DFT results

MACE-MPA-0+D3(BJ) (machine-learned potential) gives the ordered In0.2Al0.8P0.4As0.6 (100) surface (space group Imm2, #44) (6.0 Å thick) an E_surf of 0.9 J/m2.
r2SCAN meta-GGA predicts that the Ba2Pt3 (110) surface (space group Cmce, #64) (4.9 Å thick) has an E_surf of 0.9 J/m2.
HSE06 hybrid DFT gives the CsBeF3 (001) surface (space group P212121, #19) (19.4 Å thick) (remark: doubtful: it includes the strain energy of another functional's geometry) an E_surf of 0.1 J/m2.
CHGNet 0.3.0 (machine-learned potential) predicts that the Fe2Co3Pt4 (001) surface (space group C2/m, #12) (15.0 Å thick) has an E_surf of 1.3 J/m2.
r2SCAN meta-GGA gives the ZrCuSn (010) surface (space group Pnma, #62) (4.3 Å thick) an E_surf of 1.4 J/m2.
r2SCAN meta-GGA predicts that the (110) surface of calcium nitride hydride (Ca2NH) (space group Fd-3m, #227) (8.8 Å thick) has an E_surf of 1.3 J/m2.
HSE12 gives the TaGe (001) surface (space group P213, #198) (10.2 Å thick) (remark: doubtful: it includes the strain energy of another functional's geometry) an E_surf of 2.2 J/m2.
HSE06 hybrid DFT predicts that the Hf2N2Se (11-20) surface (space group P63/mmc, #194) (5.4 Å thick) has an E_surf of 1.3 J/m2.
mBEEF gives the LaYSeS (11-20) surface (space group R3m, #160) (4.0 Å thick) (remark: doubtful: it includes the strain energy of another functional's geometry) an E_surf of 0.9 J/m2.
r2SCAN+SOC predicts that the Ca3Pd2Au (010) surface (space group Cmmm, #65) (7.4 Å thick) has an E_surf of 0.8 J/m2.
HSE06 hybrid DFT predicts that the (0001) surface of tricopper silicide (Cu3Si) (space group P63/mmc, #194) (6.1 Å thick) (remark: doubtful: it includes the strain energy of another functional's geometry) has an E_surf of 1.2 J/m2.
GGA-PBEsol gives the CuIn3 (110) surface (space group P21/m, #11) (3.5 Å thick) an E_surf of 0.7 J/m2.
GGA-PBEsol predicts that the (110) surface of TaCoAl2 (space group P4/mmm) (12.0 Å film) has an E_surf of 2.4 J/m2.
r2SCAN meta-GGA predicts that the (001) surface of Sc2TiO5 (space group Cmcm) (5.0 Å film) has an E_surf of 1.5 J/m2.
GGA-PBEsol predicts that the Rb5H3Cl2 (010) surface (space group C2/m, #12) (6.5 Å thick) (remark: doubtful: the cells may differ in a second way, such as a distortion that only some of them made, so their differences needn't come from the stated change) has an E_surf of 0.2 J/m2.
HSE06 hybrid DFT predicts that the NbCoB2 (010) surface (space group Pnma, #62) (7.9 Å thick) (remark: doubtful: it includes the strain energy of another functional's geometry) has an E_surf of 3.5 J/m2.
r2SCAN meta-GGA gives the VW4Si10 (001) surface (space group Fmmm, #69) (11.3 Å thick) an E_surf of 2.5 J/m2.
GGA-PBEsol gives the Ta8Sn (100) surface (space group I4/mmm, #139) (14.7 Å thick) an E_surf of 3.1 J/m2.
SCAN+rVV10 gives the (010) surface of cobalt phosphosulfide (CoPS) (space group Pmn21, #31) (13.1 Å thick) (remark: doubtful: it includes the strain energy of another functional's geometry) an E_surf of 1.9 J/m2.
r2SCAN+SOC gives the Zr3Pt2AuAl3 (10-10) surface (space group P-62m, #189) (5.9 Å thick) an E_surf of 2.1 J/m2.
DFT-LDA predicts that the Ru3Co2Ni (11-20) surface (space group P3m1, #156) (7.9 Å thick) (remark: doubtful: it includes the strain energy of another functional's geometry) has an E_surf of 3.6 J/m2.
GGA-PBEsol predicts that the SrLaGa2 (010) surface (space group P21/m, #11) (6.5 Å thick) has an E_surf of 0.9 J/m2.
HSE06 hybrid DFT predicts that the (010) surface of Fe2C (space group Pbcm) (7.3 Å film) (remark: doubtful: it includes the strain energy of another functional's geometry) has an E_surf of 2.4 J/m2.
PET-OMat-S (machine-learned potential) predicts that the Y2SbTe (11-20) surface (space group R-3m, #166) (6.5 Å thick) has an E_surf of 0.9 J/m2.
vdW-DF2 gives the CsTlCu2Cl4 (010) surface (space group I222, #23) (11.9 Å thick) (remark: doubtful: it includes the strain energy of another functional's geometry) an E_surf of 0.2 J/m2.
HSEsol predicts that the (10-11) surface of magnesium hafnate (MgHfO3) (space group R-3, #148) (17.5 Å thick) (remark: doubtful: it includes the strain energy of another functional's geometry) has an E_surf of 1.7 J/m2.
SCAN+rVV10 predicts that the ordered K0.5Na0.5C (010) surface (space group Pnma, #62) (5.4 Å thick) (remark: doubtful: it includes the strain energy of another functional's geometry) has an E_surf of 0.5 J/m2.
r2SCAN+SOC predicts that the (110) surface of LaYInGa (space group P4mm) (13.0 Å film) has an E_surf of 0.9 J/m2.
GGA-PBEsol predicts that the Ti6Ta2Mo (11-20) surface (space group P-3, #147) (11.8 Å thick) has an E_surf of 2.2 J/m2.
DFT-LDA gives the Pb4SnTe5 (100) surface (space group Immm, #71) (9.1 Å thick) (remark: doubtful: it includes the strain energy of another functional's geometry) an E_surf of 0.4 J/m2.
SOGGA predicts that the (100) surface of LaYBi (space group I4/mmm) (8.9 Å film) (remark: doubtful: it includes the strain energy of another functional's geometry) has an E_surf of 1.0 J/m2.
HSE06 hybrid DFT gives the (10-10) surface of Hf3IrAu2Al3 (space group P-62m) (11.6 Å film) (remark: doubtful: it includes the strain energy of another functional's geometry) an E_surf of 2.0 J/m2.